Simulation summary

1. CuNbF₆(21̄1̄6) surface in #148: r2SCAN+rVV10 surface energy 0.3 J/m2
2. HfCoSi₃(131) surface in #65, no spin: r²SCAN surface energy 1.7 J/m2
3. Fe13Pt3 in Amm2, (013) surface: r²SCAN surface energy 2.3 J/m2
4. Ca4AsCl5 in Cmmm, (100) surface: r²SCAN surface energy 0.3 J/m2